With GGA-PBEsol, we obtain for a (10-10) slab of MgLaCu₂ (about 8 Å thick, with gold in place of the outermost copper) a calculated band-gap energy of 0.00 eV. With r2SCAN meta-GGA, we obtain for the (100) face of FrNa₂Bi [Pmmn, no. 59] (8.2-Å-thick slab) a mean nearest-neighbour (NN) spacing of 3.356 Å, a height difference between the highest and lowest nuclei in the film of 6.359 Å and a minimum interatomic distance of 3.076 Å. With HISS, we obtain for the (001) face of K₂SbBr₅ [C2, no. 5] (15.7-Å-thick slab) a calculated band-gap energy of 2.43 eV. Calculations on CuGePS [R3m] with HSE06 hybrid DFT yield a calculated band-gap energy of 0.64 eV. Calculations on a Sn_P center (site 1 of 2) in Cu₃P₂O₈ [R3, no. 146] (1/4 substitution) with GGA-PBEsol (remark: not the ground state) yield a total spin magnetic moment of the cell of 3 μ_B and a highest spin magnetic moment among all atomic sites of 0.568 μ_B. With GGA-PBEsol, we obtain for the (001) face of Zr₂In [C2/m, no. 12] (20.7-Å-thick slab) a DOS within ~0.2 eV of EF of 0.892 states/eV per atom. Calculations on a neutral Nb vacancy (site 5 of 5) in TaNb14Rh [P4/mmm] (32-atom cell, from the pure elements) with GGA-PBEsol yield a defect formation energy of 3.21 eV. With HSE06 hybrid DFT, we obtain for the (100) face of CdSe [P4₂/mnm, no. 136] (11.1-Å-thick slab) a calculated band-gap energy of 2.05 eV. Experimentally, bulk CdSe (P63mc) has a band gap of 1.74 eV (300 K). Calculations on the (100) face of Zr₂PtSi₂ [P4/mbm, no. 127] (6.3-Å-thick slab) with r2SCAN meta-GGA yield a conduction band minimum below the vacuum level of 3.65 eV. With HSE06 hybrid DFT, we obtain for Ga₃As₂Sb [P-4m2, no. 115] a calculated widest band gap in the vicinity of the Fermi level of 0.793 eV and a calculated E_gap (HOMO-LUMO) of 0.793 eV. Calculations on the (010) surface of GaAlS3 [Pnma] (5.3 Å film) with GGA-PBEsol yield a surface formation energy of 0.58 J/m2. With r2SCAN meta-GGA, we obtain for Sb substituting for P (site 1 of 2) in NaYP2O7 [P21] (1 in 8) a calculated widest band gap in the vicinity of the Fermi level of 4.322 eV and a calculated E_gap (HOMO-LUMO) of 4.322 eV. Calculations on the (010) face of PtPdTeSe₃ [Pc, no. 7] (12.0-Å-thick slab) with MGGAC yield a calculated band-gap energy of 0.00 eV. With HSE06 hybrid DFT, we obtain for LiCu₂AgCl₄ [I-4, no. 82] a conduction-band effective mass of 0.38 m₀. Calculations on a W_In center in D022 Pd₃In (1/8 substitution) with HSEsol yield a DOS within ~0.4 eV of EF of 0.307 states/eV per atom. With GGA-PBEsol, we obtain for the (10-10) surface of ZrTiN2 [P-3m1] (6.3 Å film) an electron work function of 3.84 eV. With HISS, we obtain for a (100) slab of Fe₄Ni₅ (film thickness ~11 Å, {110}-oriented with respect to the parent cubic axes) a highest spin magnetic moment among all atomic sites of 3.431 μ_B. Calculations on a Sb_Ni center (site 1 of 2) in Ni₃V₂O₈ [Cmce, no. 64] (1/6 substitution) with rMS-RPBEl (remark: doubtful: the moment doesn't fit the electron count, so bands are partly filled on this k-mesh) yield a total spin magnetic moment of the cell of 12.17 μ_B and a highest spin magnetic moment among all atomic sites of 1.595 μ_B. Calculations on the (010) surface of CoNiCu4 [Cm] (3.7 Å film) with EAM (force field) yield a surface formation energy of 1.88 J/m2. Calculations on Hf3Zr5In2Bi2 [Imm2] with vdW-DF-C09 yield a DOS within ~0.4 eV of EF of 0.848 states/eV per atom. With r2SCAN+SOC, we obtain for a S_Sb⁰ center in Ag₂SbBS₄ [Pmn2₁, no. 31] (32-atom supercell) a calculated widest band gap in the vicinity of the Fermi level of 1.253 eV and a calculated E_gap (HOMO-LUMO) of 0.000 eV. Calculations on Au₄In₅Sn₃ [I-42m, no. 121] with HSE12s yield a calculated band-gap energy of 0.00 eV. With HSE06 hybrid DFT, we obtain for Te substituting for S in Cu3AlS4 [I-42m] (1 in 16) a DOS within ~0.4 eV of EF of 0.491 states/eV per atom. Calculations on the (010) face of LaCrOSe₂ [C2/m, no. 12] (3.9-Å-thick slab) with r2SCAN+rVV10 yield an electron work function of 4.92 eV.